Computed values

Crystal & System & Functional & Remark & Mo-N bond length in the transition state (breaking bond) [Å] & Absolute value of the transition-state imaginary frequency, frozen slab [cm^-1] & net QTAIM charge on the adsorbate in the transition state [e] & ZPE correction to the forward barrier [eV] \\
\hline
the reaction MoCp(CO)2(NO)* → MoCp(CO)2* + NO* on Mo(321) precovered with 10.8 H per nm² & 1.67 nm² cell & rev-vdW-DF2 & a lower path, on which other bonds change too, may exist & 3.10 & 42 & -3.49 & -0.03 \\